crystal	symmetry	case	theory	remark	result
Dy16O23(O2)	P1	-	r²SCAN	-	stabilization energy due to electron self-trapping 2.89 eV; separation between the self-trapped electron level and the bottom of the conduction band 4.50 eV
(100) HgZn₂Te₃ surface	#44	-	r²SCAN+rVV10	-	IP 5.28 eV
La₂AlO₃N	#107	-	r²SCAN	-	compression modulus 181 GPa
ordered RuSn₀.₂₅Ge₀.₅Si₀.₂₅	#1	-	r²SCAN	-	atomic volume 14.8 Å3/atom
Sr₂Nb₂O₇	#36	-	r²SCAN	-	net spin moment 0.00 μB per atom
CaBiMgTaO₆	#4	-	r²SCAN	-	net spin moment 0.00 μB per atom
Hf3Pd2CuInSn2	P3m1	-	HSE	-	computed lowest direct bandgap 1.10 eV; computed Eg (with SOC) 0.29 eV
Zr₃Be₄Bi₂	#164	-	r²SCAN+rVV10	-	shear modulus 40 GPa; Young's modulus of elasticity 103 GPa
HgBe₃Te₄	#115	-	G0W0 with spin-orbit coupling	-	computed bandgap 1.84 eV
hexagonal ErGaO₃	-	-	r²SCAN	-	volumetric mass density 7.87 g cm⁻³; energy relative to competing phases 20 meV/atom
Ga2AlGe3As3O18	P42nm	-	G0W0 with spin-orbit coupling	-	computed bandgap 4.25 eV
CuNi₉O₁₀	#2	-	r²SCAN+U	-	crystal elongation from the Wulff construction 1.02; flatness of the minimum-surface-energy crystal shape 1.05; Wulff area ratio A_{hkl}/A_total for the dominant form 35 %; weighted surface energy of the Wulff shape 1.05 J m⁻²; ΔEf (5 nm particle) -1.080 eV atom⁻¹; equilibrium morphology sphericity 0.81
BiSnNb2S4	R-3m	-	r²SCAN+rVV10	-	computed bandgap 0.00 eV
ZnGa₂P₄H₄	#82	-	HSEsol	-	computed lowest direct bandgap 3.23 eV; volumetric mass density 3.14 g cm⁻³; energy relative to competing phases 25 meV/atom
(010) NiCu₁₁Ge₄ surface	#11	-	r²SCAN	on (010), next to Ni	r2SCAN H₂* dissociation barrier 0.12 eV; energy of the H₂ dissociation transition state with the r2SCAN functional -0.09 eV
Nb4Mo2C5	C2/m	-	r²SCAN	-	compression modulus 244 GPa
ordered GeTe₀.₅Se₀.₅	#160	-	r²SCAN	-	ΔHf -0.13 eV atom⁻¹
InBrCl2	P42/mnm	-	r²SCAN+rVV10	-	atomic volume 26.3 Å3/atom
Ca2MgO3	P-3m1	(10-12) surface	r²SCAN	-	IP 4.43 eV
NaTaN₂	#92	-	HSE	-	computed lowest direct bandgap 3.31 eV
CsIr₄Ge₃	#123	-	r²SCAN	-	ΔHf -0.18 eV atom⁻¹
(110) MgAl₂SiN₄ surface	#31	-	r²SCAN	-	IP 5.06 eV
Dy₂O₃	#166	-	r²SCAN	-	weighted surface energy of the Wulff shape 0.82 J m⁻²; Wulff area ratio A_{hkl}/A_total for the dominant form 71 %; crystal elongation from the Wulff construction 1
Sc₂ZrGe₅Te	#59	-	r²SCAN	-	ΔHf -0.68 eV atom⁻¹
(201̄) CoAl₃ surface	#12	non-spin-polarized	r²SCAN	-	surface energy σ 1.69 J m⁻²
In4Sb2S9	P-3c1	interstitial H	r²SCAN, against HSE06's band edges	-	donor CTL below the CB minimum 0.50 eV; trap depth of the deepest defect level, relative to the nearest band edge 0.50 eV; acceptor ionization energy 0.96 eV; E_f(H_i⁺, EF = E_VBM) 0.27 eV
Al₄SbSiTe₃	#12	-	HSE	-	computed bandgap 1.29 eV
V6Mo5Ru	Immm	(011) surface	r²SCAN	-	surface energy σ 3.27 J m⁻²
Ni₆RuPt₅	#47	-	r²SCAN	-	ΔHf -0.08 eV atom⁻¹
(100) BeCdSn₂P₄ surface	#82	-	r²SCAN	-	surface energy σ 0.84 J m⁻²
SiSe	#14	hydrogen at an interstitial site (Hᵢ)	r²SCAN+rVV10, against HSE06's band edges	-	donor CTL below the CB minimum 0.73 eV; acceptor ionization energy 0.30 eV; trap depth of the deepest defect level, relative to the nearest band edge 0.30 eV; E_f(H_i⁺, EF = E_VBM) 1.43 eV
Ca₃CdS₄	#221	neutral missing sulfur atom (V(S)), at the S-rich extreme	r²SCAN	-	E_form 3.08 eV